4-formula-unit SrTiO3 perovskite supercell with 1 Zr substituted for Ti, (111) film at +2% biaxial strain, space group P1, pseudocubic axes a ≤ b ≤ c, single domain at 0 K and fixed strain by LDA (remark: the same calculation in r2SCAN+rVV10 missed its lab check; for one orientation of the dopants; the cell is polar, so this may be a frozen ferroelectric's response; omits the quantum motion that keeps real SrTiO3 non-polar) -> average static permittivity ⟨εs⟩ 84.5, out-of-plane static dielectric constant 99.7, zero-frequency relative permittivity along a 105, static permittivity εb 99.2, static permittivity εc 48.9
polar o-Hf0.5Zr0.5O2 with 3.12% of the cations replaced by Ba and 1.56% of the O sites left vacant as compensation, (111) growth plane, -3% biaxial strain, disorder represented by a single quasi-random Zr16Hf15BaO63 supercell by r²SCAN+rVV10 (remark: not checked against measurements) -> εr^S (static, mean) 22.3, out-of-plane static relative permittivity of the film, strain-clamped 24.0, mean high-frequency relative permittivity 4.91, static dielectric tensor component ε11 at fixed strain, with 1 along the long axis a 19.1, static dielectric constant along b at fixed strain 22.1, static k value along the polar c axis at fixed strain 25.7
monoclinic (P21/c) Hf0.5Zr0.5O2, clamped to the polar phase's (001) plane at +3% biaxial strain, in its own lowest orientation, one quasi-random Hf16Zr16O64 cell by LDA (remark: not checked against measurements) -> εr^S (static, mean) 18.7, εr,⊥ (static, clamped), long axis and twofold axis in the film's plane 20.9, mean high-frequency relative permittivity 5.12, smallest principal static relative permittivity, strain-clamped 15.9, intermediate principal static dielectric constant at constant strain 19.4, highest principal static relative permittivity at constant strain 21.0
Lu-substituted m-phase ZrO2 (P21/c) with a Lu cation fraction of 6.25% and a compensating O-vacancy fraction of 1.56%, relaxed lattice parameters and positions (zero stress), one Zr30Lu2O63 SQS, no configurational averaging by HSE06 -> εr^S (static, mean) 19.0, smallest principal static relative permittivity, strain-clamped 16.2, intermediate principal static dielectric constant at constant strain 19.7, highest principal static relative permittivity at constant strain 21.1
monoclinic (P21/c) ZrO2 with Ba on 3.12% of the cation sites and compensating vacancies on 1.56% of the O sites, clamped to the polar phase's (111) plane at +1% biaxial strain, in its own lowest orientation, one quasi-random Zr31BaO63 cell by PBEsol (remark: not checked against measurements) -> εr^S (static, mean) 22.3, static permittivity normal to the film at fixed strain, with its long axis at about 55° to the film's normal, its twofold axis at about 55° to the film's normal and the normal within its obtuse angle 23.9, mean high-frequency relative permittivity 5.47, smallest principal static relative permittivity, strain-clamped 19.5, intermediate principal static dielectric constant at constant strain 23.0, highest principal static relative permittivity at constant strain 24.3
HfO2:Si (P21/c monoclinic, Si on 12.5% of cation sites) with the dopants filling neighbouring cation layers in turn, the layers normal to the b axis of the polar phase, supercell of Hf28Si4O64, σij = 0 for all components by r²SCAN+rVV10 (remark: the monoclinic phase is strongly distorted) -> εr^S (static, mean) 17.9, smallest principal static relative permittivity, strain-clamped 14.8, intermediate principal static dielectric constant at constant strain 17.8, highest principal static relative permittivity at constant strain 21.2
8-formula-unit SrTiO3 perovskite supercell with 3 Sn substituted for Ti, single SQS cell clamped at its stress-free shape and volume, P1 space group, pseudocubic setting with a ≤ b ≤ c, one domain, T = 0 K by PBEsol (remark: the same calculation in r2SCAN+rVV10 missed its lab check; a very soft mode makes the permittivity uncertain along one axis; functionals disagree over twofold along one direction; functionals disagree on how polar it is; the cell is polar, so this may be a frozen ferroelectric's response; omits the quantum motion that keeps real SrTiO3 non-polar) -> average static permittivity ⟨εs⟩ 74.0, zero-frequency relative permittivity along a 84.0, static permittivity εb 91.6, static permittivity εc 46.4
4-formula-unit SrTiO3 perovskite supercell with 1 C substituted for Ti, stress-free, space group P1, pseudocubic axes a ≤ b ≤ c, single domain at 0 K and fixed strain by PBEsol (remark: the same calculation in r2SCAN+rVV10 missed its lab check; the cell is polar, so this may be a frozen ferroelectric's response; omits the quantum motion that keeps real SrTiO3 non-polar) -> average static permittivity ⟨εs⟩ 62.7, zero-frequency relative permittivity along a 35.3, static permittivity εb 54.4, static permittivity εc 98.4
polar Pca2₁ phase of ZrO2 with 6.25 cat.% Ti, (111) growth plane, -1% biaxial strain, disorder represented by a single quasi-random Zr30Ti2O64 supercell by LDA (remark: not checked against measurements) -> εr^S (static, mean) 25.4, out-of-plane static relative permittivity of the film, strain-clamped 26.1, mean high-frequency relative permittivity 5.64, static dielectric tensor component ε11 at fixed strain, with 1 along the long axis a 22.0, static dielectric constant along b at fixed strain 27.7, static k value along the polar c axis at fixed strain 26.3
monoclinic (P21/c) Hf0.5Zr0.5O2 with uncompensated vacancies on 4.69% of the O sites, stress-free, one quasi-random Hf16Zr16O61 cell by HSE06 (remark: not checked against measurements) -> εr^S (static, mean) 18.4, mean high-frequency relative permittivity 4.94, smallest principal static relative permittivity, strain-clamped 15.3, intermediate principal static dielectric constant at constant strain 18.7, highest principal static relative permittivity at constant strain 21.0
P21/c monoclinic ZrO2 with 12.5% Gd and 6.25% Ge cation-site substitution and 3.12% compensating O-site vacancies, relaxed lattice parameters and positions (zero stress), one Zr26Gd4Ge2O62 SQS, no configurational averaging by r²SCAN+rVV10 -> εr^S (static, mean) 19.3, smallest principal static relative permittivity, strain-clamped 16.8, intermediate principal static dielectric constant at constant strain 19.6, highest principal static relative permittivity at constant strain 21.4
polar orthorhombic (Pca21) ZrO2 with Gd on 12.5% of the cation sites and F on 6.25% of the anion sites, stress-free, one quasi-random Zr28Gd4O60F4 cell by r²SCAN+rVV10 -> εr^S (static, mean) 24.3, static dielectric tensor component ε11 at fixed strain, with 1 along the long axis a 20.9, static dielectric constant along b at fixed strain 25.3, static k value along the polar c axis at fixed strain 26.6
La-substituted m-phase HfO2 (P21/c) with a La cation fraction of 6.25% and a compensating O-vacancy fraction of 1.56%, +2% biaxial strain relative to the polar phase's (001) plane, lowest-energy orientation for this phase, one Hf30La2O63 SQS cell by PBEsol (remark: not checked against measurements) -> εr^S (static, mean) 19.2, εr,⊥ (static, clamped), long axis and twofold axis in the film's plane 22.0, mean high-frequency relative permittivity 4.92, smallest principal static relative permittivity, strain-clamped 16.3, intermediate principal static dielectric constant at constant strain 19.3, highest principal static relative permittivity at constant strain 22.0
TiO2 in the rutile structure with Al on 2 of the Ti sites and 1 O site left vacant in 8 formula units, one quasi-random Cm cell relaxed to zero stress and then held at fixed strain, undistorted rutile axes a ≤ b, single domain at 0 K by LDA (remark: the same calculation in r2SCAN+rVV10 missed its lab check; undoped rutile TiO2 comes out much too soft) -> average static permittivity ⟨εs⟩ 41.3, zero-frequency relative permittivity along a 44.8, static permittivity εb 44.8, static permittivity εc 34.4
HfO2 (Pca2₁), (111) growth plane, 0% biaxial strain by PBEsol (remark: not checked against measurements) -> εr^S (static, mean) 22.3, out-of-plane static relative permittivity of the film, strain-clamped 22.3, mean high-frequency relative permittivity 5.14, static dielectric tensor component ε11 at fixed strain, with 1 along the long axis a 19.9, static dielectric constant along b at fixed strain 24.7, static k value along the polar c axis at fixed strain 22.2
TiO2 in the anatase structure with Ti-site substitution of 1 Si per 8 f.u., (101) film at -2% biaxial strain, space group Cm, the ideal anatase cell's axes, single domain at 0 K and fixed strain by PBEsol (remark: the same calculation in r2SCAN+rVV10 missed its lab check) -> average static permittivity ⟨εs⟩ 34.3, out-of-plane static dielectric constant 46.0, zero-frequency relative permittivity along a 46.3, static permittivity εb 33.3, static permittivity εc 23.4
tetragonal (P42/nmc) HfO2 with N on 9.38% of the anion sites and compensating vacancies on 4.69% of the O sites, stress-free, Hf32O55N6 cell by HSE06 (remark: the same calculation in r2SCAN+rVV10 missed its lab check; the tetragonal cell is distorted, and is tetragonal only on average; the cell is held, and may deform if free; functionals disagree widely) -> εr^S (static, mean) 31.7, smallest principal static relative permittivity, strain-clamped 22.0, intermediate principal static dielectric constant at constant strain 29.0, highest principal static relative permittivity at constant strain 43.9
polar o-HfO2 with 12.5% of the cations replaced by Gd and 3.12% of the O sites left vacant as compensation, relaxed lattice parameters and positions (zero stress), one Hf28Gd4O62 SQS, no configurational averaging by LDA -> εr^S (static, mean) 22.7, static dielectric tensor component ε11 at fixed strain, with 1 along the long axis a 19.9, static dielectric constant along b at fixed strain 23.2, static k value along the polar c axis at fixed strain 24.9
Hf0.5Zr0.5O2 with the monoclinic P21/c structure and dual cation substitution by Ba (6.25%) and Ta (12.5%), relaxed lattice parameters and positions (zero stress), one Hf13Zr13Ta4Ba2O64 SQS, no configurational averaging by PBEsol -> εr^S (static, mean) 21.9, smallest principal static relative permittivity, strain-clamped 17.6, intermediate principal static dielectric constant at constant strain 23.4, highest principal static relative permittivity at constant strain 24.8
tetragonal (P42/nmc) Hf0.5Zr0.5O2:Gd with Gd at a cation-site fraction of 6.25% and compensating V_O at an O-site fraction of 1.56%, -2% biaxial strain relative to the polar phase's (111) plane, lowest-energy orientation for this phase, one Hf15Zr15Gd2O63 SQS cell by LDA (remark: the same calculation in r2SCAN+rVV10 missed its lab check; the tetragonal cell is distorted, and is tetragonal only on average) -> εr^S (static, mean) 30.8, out-of-plane static permittivity at fixed strain, fourfold axis about 55° from the film normal 36.0, smallest principal static relative permittivity, strain-clamped 21.5, intermediate principal static dielectric constant at constant strain 33.4, highest principal static relative permittivity at constant strain 37.5
Sn-doped m-HfO2 (P21/c), 12.5 cat% Sn, relaxed lattice parameters and positions (zero stress), one Hf28Sn4O64 SQS, no configurational averaging by LDA -> εr^S (static, mean) 17.2, smallest principal static relative permittivity, strain-clamped 14.2, intermediate principal static dielectric constant at constant strain 17.8, highest principal static relative permittivity at constant strain 19.6
ZrO2 (polar orthorhombic, Pca2_1) co-doped with Gd on 6.25% and Ti on 3.12% of cation sites, with charge-compensating vacancies on 1.56% of the O sublattice, relaxed lattice parameters and positions (zero stress), one Zr29Gd2TiO63 SQS, no configurational averaging by LDA -> εr^S (static, mean) 26.8, static dielectric tensor component ε11 at fixed strain, with 1 along the long axis a 21.7, static dielectric constant along b at fixed strain 27.4, static k value along the polar c axis at fixed strain 31.4
polar orthorhombic (Pca21) Hf0.25Zr0.75O2 with Ce on 3.12% of the cation sites, stress-free, one quasi-random Zr24Hf7CeO64 cell by r²SCAN+rVV10 -> εr^S (static, mean) 24.7, static dielectric tensor component ε11 at fixed strain, with 1 along the long axis a 21.3, static dielectric constant along b at fixed strain 26.4, static k value along the polar c axis at fixed strain 26.3
Si-doped m-ZrO2 (P21/c), 6.25 cat% Si, relaxed lattice parameters and positions (zero stress), one Zr30Si2O64 SQS, no configurational averaging by LDA -> εr^S (static, mean) 18.5, smallest principal static relative permittivity, strain-clamped 16.0, intermediate principal static dielectric constant at constant strain 18.8, highest principal static relative permittivity at constant strain 20.6